| Formula | System | Theory | Widest angle at indium between In–Br and In–S bonds [degrees] |
|---|---|---|---|
| gaseous InBr3(SMe2)⁻ | doublet, anion of: tribromo(dimethyl sulfide)indium | ωB97X-D3(BJ) | 87 |